Crystal, Space group, Functional, Field gradient Vzz (Sr) [×10²¹ V/m²], Field gradient's asymmetry (Sr), Quadrupole coupling size (Sr) [MHz], Highest NQR line (Sr) [MHz], Field gradient Vzz (Mg) [×10²¹ V/m²], Field gradient's asymmetry (Mg)
Sr-Mg-Pt-Sn compound Sr2MgPt4Sn3, "P-4m2, No. 115", r²SCAN, 1.26, 0.64, 9.31, 1.50, 0.96, 0.00